Crystal	Space group	System	Method	Result
C	Fd-3m	Be on C's site next to Sn on C's site, charge -1, spin 1/2, about C3v symmetry, nucleus: C with 4 C at 1.54 Å, 3.95 Å from the atom with the most spin	hybrid DFT (HSE06)	isotropic ¹³C hyperfine coupling a 12.1 MHz; axial ¹³C hyperfine coupling b (A∥ = a + 2b) 0.19 MHz; net spin on the atom (in its Voronoi cell) 0.003 electrons; net s spin on the atom (in its PAW sphere) 0.002 electrons; net p spin on the atom (in its PAW sphere) 0.001 electrons
4H-SiC	-	As substitutional on Si adjacent to a Mg substitutional on Si (AsSi–MgSi), 4H polytype, charge +1, spin 1, on the hexagonal site of Si and the quasi-cubic site of Si, about Cs symmetry, nucleus: C with 3 Si at 1.85 to 1.86 Å and 1 Mg at 2.13 Å, with the most spin	DD-PBE0 on HSE06 geometries	isotropic ¹³C hyperfine coupling a 17.1 MHz; axial ¹³C hyperfine coupling b (A∥ = a + 2b) 21.9 MHz; net spin on the atom (in its Voronoi cell) 0.464 electrons